First-principles data

Q: What does SCAN+rVV10 give for Sn2Ge2SSe3 (R3m) (remark: doubtful: it includes the strain energy of another functional's geometry)?
A: The E_form is -0.29 eV per atom.

Q: What does r²SCAN+D4 give for orthorhombic CdHg3STe3 (Amm2, no. 38)?
A: The E_form is -0.28 eV per atom.

Q: What does r²SCAN give for Ag2WS4 (I-42m) (remark: doubtful: it includes the strain energy of another functional's geometry)?
A: The E_form is -0.38 eV per atom.

Q: What does TM give for ZrHf2SSe5 (P3m1) (remark: doubtful: it includes the strain energy of another functional's geometry)?
A: The E_form is -1.43 eV per atom.

Q: What does PET-MAD-S 1.6 (machine-learned potential) give for tetragonal NaCuMgSnSe4 (I-4, no. 82)?
A: The E_form is -0.80 eV per atom.

Task: estimate the PET-OMat-S (machine-learned potential) result for hexagonal BaNiCuSi (P63mc, no. 186).
Answer: E_form -0.33 eV per atom

Task: estimate the GGA-PBEsol result for trigonal Hf5FeS6 (P-31m, no. 162) (remark: not the ground state).
Answer: E_form -1.32 eV per atom

Task: estimate the MACE-MPA-0 (machine-learned potential) result for orthorhombic MnFeCo2Ni8 (Fmm2, no. 42).
Answer: E_form -0.02 eV per atom